Computed values

In3Ga3Se4Te2 (Cm), 2D slab, 1 layer by rev-vdW-DF2 -> mh* (harmonic average over directions) 0.268 m0
Sr2Ir3AgSn4 (P-4m2) by DFT (r2SCAN) -> density of electronic states g(E) within roughly 0.4 eV on either side of the Fermi level 0.576 states/eV per atom
(110)-oriented Hf2Pd2Au surface (Cmcm), 9.3 Å film by OFR2 (remark: doubtful: it includes the strain energy of another functional's geometry) -> specific surface energy 1.88 J m-2
GeTiTe3, P at the Te position (PTe) in a sheet, 1 in 24 by hybrid DFT (HSE06) (remark: doubtful: the cells may be in different spin or electronic states, so their differences needn't come from the stated change) -> density of electronic states g(E) within roughly 0.4 eV on either side of the Fermi level 0.329 states/eV per atom
(010)-oriented ZrTa2C3 surface (C2/c), 9.6 Å film by DFT (r2SCAN) -> density of electronic states g(E) within roughly 0.2 eV on either side of the Fermi level 0.337 states/eV per atom
Fe3Co2Pd (P4/mmm) by MACE-MPA-0 (machine-learned potential) -> formation energy per atom -0.02 eV per atom
MoMnInC (P-3m1) by DFT (r2SCAN) -> density of electronic states g(E) within roughly 0.4 eV on either side of the Fermi level 0.437 states/eV per atom, spin polarization P close to the Fermi level -16.39 %, largest atomic spin magnetic moment 2.569 Bohr magnetons
AgNi5Se8 (I-4m2), neutral Se-on-Ni antisite (4-fold site), 28-atom cell by hybrid DFT (HSE06) -> density of electronic states g(E) within roughly 0.4 eV on either side of the Fermi level 0.411 states/eV per atom
(10-10)-oriented BaAg2Al surface (P6_3/mmc), 4.0 Å film by DFT-PBEsol -> density of electronic states g(E) within roughly 0.2 eV on either side of the Fermi level 0.828 states/eV per atom
LiYS2 (I4_1/amd), neutral Li antisite on the Y site (LiY), 32-atom cell by DFT-PBEsol (remark: doubtful: the moment doesn't fit the electron count, so bands are partly filled on this k-mesh) -> net spin magnetisation per cell 1.09 Bohr magnetons, largest atomic spin magnetic moment 0.104 Bohr magnetons
Ni9In2Sb (P4/mmm), neutral In vacancy (VIn), 48-atom cell by DFT (r2SCAN) -> average outward displacement of the defect's nearest neighbors -0.118 Å, largest host-atom relaxation distance 0.132 Å
Co4PtNi (P6/mmm) by DFT (r2SCAN) -> a-axis lattice constant 4.045 Å, c 4.983 Å, ρ_calc 11.51 g/cm³, average nearest-neighbour interatomic distance 2.387 Å, minimum nearest-neighbour distance 2.335 Å
HfPd2Cu (I4/mmm), (100) surface, 5.9 Å film by r2SCAN+SOC (remark: doubtful: it includes the strain energy of another functional's geometry) -> specific surface energy 2.16 J m-2
CaRh3Ge2 (P6/mmm) by DFT-PBEsol -> calculated electronic band gap 0.00 eV
cristobalite-type PNO (I2_12_12_1), Si at the P position (SiP), 1 in 12 by DFT-PBEsol -> ΔE_sub 0.05 eV
(100)-oriented trizinc diantimonide surface (P-1), 8.4 Å film by DFT (r2SCAN) -> specific surface energy 0.35 J m-2